AM05 predicts that cubic Zr3InN (space group #221) (-3% uniaxial strain along [001]) (remark: doubtful) has an energy relative to the unstrained cell of 2.732 meV/atom.
r²SCAN predicts that tetragonal Tl2SeCl4Br2 (space group #139) (-1.5% biaxial strain in the (001) plane) has an energy relative to the unstrained cell of 1.470 meV/atom and a mean in-plane stress, positive in tension of -0.489 GPa.
SOGGA gives tetragonal ZnHg4Se2Te3 (space group #119) (+1% biaxial strain in the (001) plane) an energy relative to the unstrained cell of 0.797 meV/atom and a mean in-plane stress, positive in tension of 0.428 GPa.
PET-MAD-S 1.6+D3(BJ) (machine-learned potential) predicts that InSH (space group Pm) (-2% uniaxial strain along [001]) (remark: doubtful) has an energy relative to the unstrained cell of 1.685 meV/atom and a uniaxial stress, positive in tension of -1.210 GPa.
rev-vdW-DF2 predicts that rhombohedral Pt3NiS8 (space group #166) (+0.8% biaxial strain in the (10-10) plane) has an energy relative to the unstrained cell of 0.599 meV/atom and a mean in-plane stress, positive in tension of 0.769 GPa.
GGA-PBEsol predicts that tetragonal Sc5RhPd4 (space group #123) (+1% biaxial strain in the (100) plane) (remark: doubtful) has an energy relative to the unstrained cell of 2.165 meV/atom.
r²SCAN+rVV10 predicts that NbMoTe4 (space group P-3m1) (+2% biaxial strain in the (0001) plane, other dimensions held) (remark: doubtful: two programs disagree under rev-vdW-DF2) has an energy relative to the unstrained cell of 9.014 meV/atom.
PET-OMAD-S (machine-learned potential) gives tetragonal GaAl4N2P3 (space group #119) (-0.5% uniaxial strain along [001]) an energy relative to the unstrained cell of 0.076 meV/atom and a uniaxial stress, positive in tension of -0.312 GPa.